Simulation summary

Calculations on a two-dimensional crystal of hexagonal titanium disulphide in P6₃/mmc, no. 194 (2-layer) with DFT (LDA) yield a conduction band minimum below the vacuum level of 6.39 eV. Calculations on scheelite lanthanum orthoniobate(001) (film thickness 11.5 Å) with WC yield a conduction band minimum below the vacuum level of 3.03 eV. Measurements on HfO2 (phase not stated) find an electron affinity of 2.5 eV. With DFT-PBE, we obtain for anatase hafnium(IV) oxide(001) in I4₁/amd, no. 141 (film thickness 13.2 Å) a conduction band minimum below the vacuum level of 2.40 eV. With DFT-PBE, we obtain for monoclinic ordered Hf₀.₅Ti₀.₅O₂(001) in C2/m, no. 12 (film thickness 6.5 Å) a conduction band minimum below the vacuum level of 4.70 eV. Experiment gives Nb2O5 (phase not stated) an electron affinity of 4.33 eV. With RPBE, we obtain for orthorhombic diniobium pentoxide(010) in Pmmn, no. 59 (film thickness 12.9 Å) a conduction band minimum below the vacuum level of 4.35 eV. In the lab, TiO2 (anatase, I41/amd) shows an electron affinity of 3.9 eV. Calculations on anatase titanium(IV) oxide(110) (film thickness 6.7 Å) with LAK yield a conduction band minimum below the vacuum level of 4.14 eV. Calculations on a sheet of Bi2Te2Se in R-3m (2 layers) with HSE06@PBE yield a conduction band minimum below the vacuum level of 4.45 eV. With HSE06@PBE, we obtain for a two-dimensional crystal of monoclinic ordered GeSe₀.₅Te₀.₅ in P2₁/m, no. 11 (2-layer) (remark: doubtful: the cells may differ in a second way, such as a distortion that only some of them made, so their differences needn't come from the stated change) a conduction band minimum below the vacuum level of 3.68 eV.